r2SCAN predicts that a neutral In vacancy in Au2InGa2 (space group P63/mmc) (30-atom cell, from the pure elements) has a formation energy of 1.55 eV.
PET-MAD-S 1.6+D3(BJ) (machine-learned potential) gives the V_S× defect (site 3 of 3) in a sheet of W4SeS7 (36-atom cell, from the pure elements) a formation energy of 3.43 eV.
SevenNet-l3i5 (machine-learned potential) predicts that the V_Si× defect (site 4 of 5) in triclinic SiGe (space group P1) (30-atom cell, Si-rich) has a formation energy of 1.91 eV.
PBEsol gives the V_O× defect (site 1 of 6) in gamma-tungsten trioxide (32-atom cell, O-rich) a formation energy of 4.25 eV.
PET-OMat-S (machine-learned potential) predicts that a neutral P vacancy in MgCuP (space group Pnma) (24-atom cell, from the pure elements) has a formation energy of 2.20 eV.
LDA predicts that the S_Se× defect in orthorhombic Mo2S3Se (space group Pmn2_1) (24-atom cell, from the pure elements) (remark: doubtful: it includes the strain energy of another functional's geometry) has a formation energy of -0.63 eV.
PBE gives the V_Au× defect (site 1 of 4) in rhombohedral Au3Ag (space group R-3m) (32-atom cell, Au-rich) (remark: doubtful: it includes the strain energy of another functional's geometry) a formation energy of 0.44 eV.
SevenNet-l3i5 (machine-learned potential) predicts that the As_Ni× defect in niccolite (nickel arsenide) (32-atom cell, Ni-rich) has a formation energy of 1.96 eV.
PBE predicts that the V_O× defect (site 6 of 8) in monoclinic Ti3GeO8 (space group Cm) (36-atom cell, from the pure elements) (remark: doubtful: it includes the strain energy of another functional's geometry) has a formation energy of 4.69 eV.
WC predicts that the O_i× defect in monoclinic scandium niobate (space group P2_1) (24-atom cell, from the pure elements) (remark: doubtful: it includes the strain energy of another functional's geometry) has a formation energy of -0.05 eV.
PET-OMat-S (machine-learned potential) gives a neutral Te interstitial in alpha-MnTe (space group P63/mmc) (36-atom cell, Mn-rich) (remark: doubtful: it relaxed to a cell whose proportions differ from the given one's by over 8%) a formation energy of 3.54 eV.
PBEsol gives a neutral Cu vacancy (6-fold site) in Mg3PdCu8 (space group P-4m2) (24-atom cell, from the pure elements) a formation energy of 1.17 eV.
PBEsol gives the V_Fe× defect (next to 4 Fe and 4 Sn) in cubic Fe3Sn (space group Fm-3m) (32-atom cell, Sn-rich) a formation energy of 0.15 eV.
r2SCAN+D3(BJ) predicts that a neutral Pb interstitial in PbBi4Te7 (space group P-3m1) (36-atom cell, from the pure elements) has a formation energy of 1.50 eV.
SevenNet-l3i5 (machine-learned potential) gives the Ba_Nb× defect in tetragonal BaSrNb2O6 (space group P4/mmm) (30-atom cell, from the pure elements) a formation energy of 1.85 eV.
PBE+D3(BJ) gives a neutral Li interstitial in 1T-TiSe2 (space group P-3m1) (27-atom cell, Se-rich) a formation energy of -1.79 eV.
MACE-MPA-0 (machine-learned potential) predicts that a neutral Cu vacancy in CoCu2Al3 (space group P4/mmm) (24-atom cell, from the pure elements) has a formation energy of 0.42 eV.
PBE gives the V_O× defect (next to 1 Sn and 1 Zr) in tetragonal Ba2ZrSnO6 (space group P4/mmm) (30-atom cell, from the pure elements) a formation energy of 4.09 eV.
PBE+D3(BJ) predicts that the Se_S× defect (site 3 of 7) in trigonal Ta2W2S7Se (space group P3m1) (36-atom cell, from the pure elements) has a formation energy of 0.61 eV.
PBE gives the Al_Ru× defect in CsCl-type ruthenium aluminide (32-atom cell, Al-rich) a formation energy of -1.11 eV.
PET-OMat-S (machine-learned potential) predicts that the V_C× defect (site 1 of 2) in hexagonal tin carbide (space group P6_3mc) (32-atom cell, Sn-rich) has a formation energy of 1.81 eV.
r2SCAN+rVV10 gives the Li_i× defect in rhombohedral In2Ga3N5 (space group R3m) (30-atom cell, from the pure elements) a formation energy of 0.55 eV.
PBE+D3(BJ) predicts that the P_Hg× defect in rhombohedral K4HgP2 (space group R-3m) (28-atom cell, from the pure elements) (remark: doubtful: it includes the strain energy of another functional's geometry) has a formation energy of 0.63 eV.
r2SCAN predicts that the Ge_Si× defect (site 1 of 2) in orthorhombic Si3GeO8 (space group Cmmm) (24-atom cell, from the pure elements) (remark: doubtful) has a formation energy of 3.40 eV.